Computed values

reaction CF₃CH=CHF(g) + e⁻ → CF₃CHCH⁺(g) + F⁻(g) + e⁻, parent molecule: (E)-1,3,3,3-tetrafluoropropene; r²SCAN-D4//ωB97X-D3(BJ) (remark: not checked against measurements); thermochemical threshold energy at 0 K: 11.23 eV
O-precovered Ru(0001) (0.25 ML, hcp sites, 2×2), Si atom (bonded to N and 3 C) of intact adsorbed trimethyl(pyrrolidino)silane, areal coverage of 0.99 per square nanometer; r²SCAN on r²SCAN+rVV10 geometries; Bader charge of Si (ground state): 2.86 e
cubic SrTiO3 (space group Pm-3m), Si on Ti's site; r²SCAN with HSE06 band edges + a polaron self-interaction correction (remark: a charge may not be stable); zero phonon line (electron capture at charge +1): 2.67 eV; relaxation energy (electron capture at charge +1): 1.07 eV; mean phonon energy (electron capture at charge +1): 60 meV; lower bound on the Huang Rhys factor (electron capture at charge +1): 17.8; classical barrier to nonradiative capture (electron capture at charge +1): 0.59 eV; emission width at 300 K (electron capture at charge +1): 0.66 eV
corundum (alumina), Hf substitutional on Al (Hf_Al), 1 × 10²⁰ cm⁻³ neutral defects, each with 1 unpaired spin, at 300 K within the RTA; r²SCAN + T-matrix and Boltzmann transport (remark: this method missed its lab check; leaves out scattering by the defect's spin or reorientation; may not be converged in the phonon mesh); phonon frequency (below which 50% of the heat is carried): 5.6 THz; phonon mean free path (below which 50% of the heat is carried): 28 nm
low-density a-InGaZnO₄ (ρ = 5.53 g/cm³), O atom (neighbours Zn at 1.89 Å (which has 4 O), In at 2.18 Å (5 O), In at 2.20 Å (5 O), In at 2.24 Å (6 O); 2.63 Å from the defect) at interstitial H (charge -1; as H on metal; nearest metals In at 1.8 Å, In at 2.3 Å, Ga at 3.2 Å, Zn at 3.5 Å and Ga at 3.5 Å); r²SCAN ΔSCF (remark: not checked against measurements; a learned potential made the glass; usually not the lowest form at this charge; without the cell's charged background, about 0.2 eV higher per unit of positive charge); core-level O 1s binding-energy shift (relative to its element's mean in the defect-free film): -0.74 eV
Ge(100)-(2×1), with one H on each dimer atom, reaction BuSH → SBu* + H* (by S-H scission; BuSH = butanethiol), 1.28 nm² cell, gas at 10 Pa; transition-state theory on r²SCAN+rVV10 (remark: this method missed its lab check on sticking probabilities); Arrhenius activation energy of the reaction from the adsorbed state (250 °C): 1.32 eV; log10 of the prefactor of the reaction from the adsorbed state in s⁻¹ (250 °C): 12.2; log10 of the rate constant of the reaction from the adsorbed state in s⁻¹ (250 °C): -0.5; log10 of the reverse rate constant in s⁻¹ (250 °C): -0.2; log10 of the forward rate per site in s⁻¹, ignoring the reverse reaction (250 °C): -10.0
one Sb atom on free-standing graphene with a divacancy whose 4 rim atoms each carry one H, where it lands; r²SCAN+rVV10 (remark: this method missed its lab check); distance from the sheet's mid-plane: 2.48 Å
θ-CuAl₂ (101)[010] symmetric tilt grain boundary with S replacing Cu, with 1.08 solute atoms per square nanometre; LAK + Landauer transport (remark: the same calculation in r2SCAN missed its lab check on pure metals' clean boundaries; a lower structure of the clean boundary exists; may not be converged); specific resistance added to the clean boundary's: 0.145 fΩ m²; specific resistance: 0.822 fΩ m²; mean electron reflection probability: 44.0 %; Landauer conductance per area: 0.5357 ×10¹⁵ S/m²
amorphous Si₃N₄ surface with 4.3 NH₂ nm⁻² and 4.3 NH nm⁻², trichloro(cyclopentadienyl)hafnium adsorbed, 1.16 nm² surface unit cell, gas-phase pressure of 10 Pa; transition-state theory on HSE06-D3(BJ)//r²SCAN+rVV10 (remark: not checked against measurements; one patch of a glass that a learned potential made; the slab has a lower form); log10 of the equilibrium fractional coverage by the intact molecule, ignoring reactions (250 °C): -0.6
H_i near the SiO₂/GaN interface, both polar faces of GaN, site in GaN, distance to interface 1 = 5.0 Å, GaN(0001) of Ga polarity next to SiO₂, q = +1: bound to 1 N, q = -1: bound to 3 Ga; HSE06 (remark: one site in one model; shallow levels aren't counted); stable charge with the Fermi level at the VBM of GaN: 1 e; stable charge with the Fermi level at the CBM of GaN: -1 e
hydrolysis of the B–F bond in [B(OH)₂F–F]⁻ by H2O in aqueous solution, 3 further explicit waters, in pure water, dissociative path; PBE0-D3(BJ)/SMD//B3LYP-D4 (remark: this method missed its lab check; the change with temperature is unreliable); log10 of the Eyring rate per bond in s⁻¹ (80 °C, in pure water): 3.5; log10 of the Eyring rate per bond in s⁻¹ (160 °C, in pure water): 3.8
a-In-Ga-O with an In:Ga atomic ratio of 1:5; r2SCAN (remark: a learned potential made the glass); share of O atoms with coordination number 2: 2 %; share of O atoms with coordination number 3: 85 %; share of O atoms with coordination number 4: 13 %
isolated neutral O–Ta atom pair, lowest electronic state obtained, classical binary collision, repulsive part of the potential only, energy in the centre-of-mass frame; scalar-relativistic ωB97M-V (remark: not checked against measurements); momentum-transfer cross section (at 100 eV): 2.71 Å²; momentum-transfer cross section (at 300 eV): 1.72 Å²; momentum-transfer cross section (at 1000 eV): 0.909 Å²; momentum-transfer cross section (at 3000 eV): 0.442 Å²
reaction Rh(acac)* + H* → Rh* + Hacac* on Si-terminated MnP-type RhSi(011) (axes b < a < c), Hacac: acetylacetone (enol), acac: acetylacetonate; harmonic transition-state theory on rev-vdW-DF2 (remark: this method missed its lab check on barriers; the saddle is only one stage's, and another may be higher; the barrier may be far too high, as the path may not begin at the reactant's lowest pose; DFT didn't follow the whole path); log10 of the forward rate constant in s⁻¹ (200 °C, per site at unit coverages): -4.3; log10 of the forward rate constant in s⁻¹ (300 °C, per site at unit coverages): -0.9; log10 of the forward rate constant in s⁻¹ (400 °C, per site at unit coverages): 1.4; log10 of the backward rate constant in s⁻¹ (300 °C, per site at unit coverages): 10.8
amorphous SiO₂ surface at a coverage of 4.1 Si-CH₃ groups per nm², O atom (in OH; bonded to H, and to C of the surface; donating an H bond to O) of reacted O3 (split into CH3O (with CH3 from the slab, with no bond to the surface) and O2 (on C and Si)), areal coverage of 0.69 per square nanometer; HSE06 ΔSCF on r²SCAN+rVV10 geometries (remark: its lab check passed, but had no case like this; one small patch, and a learned potential made the glass; other products may be lower); core-level O 1s binding energy (from the vacuum level of the adsorbate-free surface, calibrated to one measured line): 538.22 eV; core-level O 1s binding-energy shift (relative to the substrate's own line): 0.94 eV
HfO₂ in the polar orthorhombic Pca2_1 phase, (101) layer biaxially strained by +3%; LDA (remark: not checked against measurements); calculated band gap: 4.21 eV
bare (110) face of RuAl, N atom (bonded to 2 H, and to 2 Ru of the surface) of intact adsorbed NH2, areal coverage of 1.00 per square nanometer; r²SCAN ΔSCF on r²SCAN+rVV10 geometries (remark: not checked against measurements); core-level N 1s binding-energy shift (relative to N bonded to 3 H in gaseous NH3, after adding the adsorbate-free surface's work function): -2.40 eV; initial-state part of the N 1s shift (relative to N bonded to 3 H in gaseous NH3, after adding the adsorbate-free surface's work function): 2.17 eV; final-state (screening) part of the N 1s shift (relative to N bonded to 3 H in gaseous NH3, after adding the adsorbate-free surface's work function): -4.57 eV
a free-standing (211) film of 5 cation layers cut from antipolar orthorhombic (Pbca) ZrO2, indexed on a 10.1 × 5.3 × 5.1 Å cell, bare; one-shot HSE06 on r²SCAN+rVV10 orbitals and geometries (remark: not checked against measurements; the k-mesh can miss a band edge); ionisation energy (mean of both faces): 7.80 eV; electron affinity (mean of both faces): 2.61 eV; calculated band gap (counting any surface states): 5.19 eV
Al at the Σ3 (112) coherent twin (symmetric tilt about [11̄0]) in bcc Mo, replacing Mo, 1.37 solute atoms per nm²; r²SCAN + Landauer transport (remark: this method missed its lab check on pure metals' clean boundaries; the solute hardly binds there; the solute's site lies off the boundary plane; may not be converged); specific resistance added to the clean boundary's: 0.086 fΩ m²; specific resistance: 0.747 fΩ m²; mean electron reflection probability: 47.2 %; Landauer conductance per area: 0.6327 ×10¹⁵ S/m²
O-precovered Ir(211) (11.0 O per nm²) with adsorbed IrF, supercell area of 1.09 nm²; RPBE//rev-vdW-DF2 (remark: the same calculation in rev-vdW-DF2 missed its lab check on clean surfaces; the layer rearranges into a higher form than its reference, and a lower one may exist; the search may have missed a lower arrangement of the layer); formation energy (against Ir(s), HF(g) and H2(g)): 1.69 eV; change in adsorption energy from the clean surface (positive if weaker): 1.85 eV
amorphous In-Zn oxide (In:Zn = 1:3), Zn atom (neighbours O at 1.94, 1.97, 1.99 and 2.09 Å; nearest metal Zn at 2.94 Å; 2.28 Å from the defect) at interstitial H (charge +1; as a hydroxyl; nearest metals Zn at 2.3 Å, Zn at 2.3 Å, Zn at 2.5 Å, Zn at 2.5 Å and In at 2.6 Å); r2SCAN (remark: not checked against measurements; a learned potential made the glass; without the cell's charged background, about 0.2 eV higher per unit of positive charge; with the core hole its sign may differ); initial-state Zn 1s binding-energy shift (relative to its element's mean in the defect-free film): 0.21 eV; initial-state Zn 1s binding-energy shift (relative to the same atom without the defect): 0.35 eV
bixbyite indium oxide, As substitutional on O (As_O), q = +1, As relaxed off-site, no electron–phonon scattering, defect density 1e20 cm⁻³; r²SCAN + T-matrix and Boltzmann transport (remark: this method missed its lab check on dopants that give free carriers; the defect's scattering is probably a little low); mean phonon-defect scattering rate (0.5 THz): 0.15 ns⁻¹; mean phonon-defect scattering rate (1 THz): 2.9 ns⁻¹; mean phonon-defect scattering rate (1.5 THz): 25 ns⁻¹; mean phonon-defect scattering rate (2 THz): 130 ns⁻¹; mean phonon-defect scattering rate (3 THz): 120 ns⁻¹; mean phonon-defect scattering rate (4 THz): 110 ns⁻¹
amorphous gallium zinc oxide with an atomic Ga:Zn ratio of 1:1, O atom (bonded to 1 Ga and 2 Zn; 3.14 Å from the defect) at an O vacancy holding two H (charge 0; as two H on metals; the missing O was bonded to 2 Ga and 2 Zn; nearest metals Ga at 1.9 Å, Zn at 2.3 Å, Zn at 2.7 Å, Zn at 3.0 Å and Ga at 3.0 Å); HSE06 on r²SCAN geometries (remark: such values missed their lab check; a learned potential made the glass); quadrupole coupling C_Q of ¹⁷O: 4.13 MHz
a-Si:H (10% H, H₁₂Si₁₀₈ cell), reaction Si-Si + NH3 → Si-NH2 + H-Si of one molecule with one Si-Si bond, for cleavage of one 2.49 Å bond selected for a low saddle-point energy, between the attacked Si (bonded to 4 Si) and the leaving Si (bonded to 4 Si, at 82°, 111° and 132° to the bond); PBE0-D3(BJ) on r²SCAN+rVV10 geometries (remark: barely checked against measurements; a learned potential made the glass; probably about 0.2 eV too low, to judge by coupled cluster on molecules; the highest of 2 saddles); activation barrier (from the molecule's lowest state beside the bond): 0.58 eV
amorphous TiO₂ with 4.1 OH/nm², reaction [C4H9S]* + MoCl5 → Cl* + [C4H9S]MoCl4 at a full inhibitor layer of butanethiol (bound by BuSH + OH* → C4H9S* + H2O; 2.7 per nm²), less one molecule per cell,, 1.46 nm² surface unit cell, gas-phase pressure of 10 Pa; transition-state theory on HSE06-D3(BJ)//r²SCAN+rVV10 (remark: not checked against measurements; from a constrained structure, not a true saddle; in the adsorbed product the ligand only bridges to the surface; one patch of a glass that a learned potential made; the products lie above the transition state; with estimated vibrations); log10 of the reverse rate constant in s⁻¹ (400 °C): 12.7
CH₃CHNCH₃* ⟶ CH₃CNCH₃* + H* dissociation on the mixed Ru/Si-terminated (110) facet of RuSi (CsCl type); optB88-vdW//rev-vdW-DF2 (remark: not checked against measurements); reaction energy (each species adsorbed separately): 0.00 eV
H/4H-SiC(0001) (one H on every first-layer Si), (dimethylamino)trimethylsilane adsorbed, surface cell area 0.98 nm²; r²SCAN+rVV10 (remark: on the hexagonally stacked one of this polytype's two terraces); change in the cell's dipole moment on adsorption (positive if its positive end points outward): 0.08 e Å; zero-point correction to the adsorption energy: 0.01 eV; harmonic entropy of adsorption (250 °C, 1 bar): -161 J/(mol K)
reaction CH₃NH* → CH₃* + NH* on Al-terminated γ-TiAl(110); r²SCAN+rVV10//rev-vdW-DF2 (remark: not checked against measurements; the slab's lower magnetic state isn't used); reaction energy (each species adsorbed separately): -0.45 eV
ion-pair production in the gas phase (e + SiHFBrI → SiHBrI⁺ + F⁻ + e); ωB97M-V//ωB97X-D3(BJ) (remark: not checked against measurements); thermochemical threshold energy at 0 K: 10.53 eV
amorphous indium zinc oxide with an atomic In:Zn ratio of 1:1, O atom (bonded to 2 In and 2 Zn at 1.93 to 2.23 Å), undefected host, quenched structure no. 1; r2SCAN (remark: such values missed their lab check; a learned potential made the glass); quadrupole coupling C_Q of ¹⁷O: -1.16 MHz; field-gradient asymmetry η: 0.89
OH* + * → H* + O* on Si-terminated Mo₃Si(110), with * a surface site; harmonic transition-state theory on rev-vdW-DF2 (remark: this method missed its lab check on barriers); log10 of the forward rate constant in s⁻¹ (200 °C): 3.3; log10 of the forward rate constant in s⁻¹ (300 °C): 4.9; log10 of the forward rate constant in s⁻¹ (400 °C): 6.0; log10 of the backward rate constant in s⁻¹ (300 °C, per site at unit coverages): 5.6
a free-standing (001) film of 6 cation layers cut from α-PbO2-type (Pbcn) SnO2, indexed on a 4.7 × 5.7 × 5.2 Å cell, bare; r²SCAN+rVV10 (remark: not checked against measurements); surface stress along the cell's 4.72 Å edge (positive if tensile): 3.10 N/m; surface stress perpendicular to the cell's 4.72 Å edge (positive if tensile): 2.58 N/m; magnitude of the shear surface stress along the cell's 4.72 Å edge: 0.00 N/m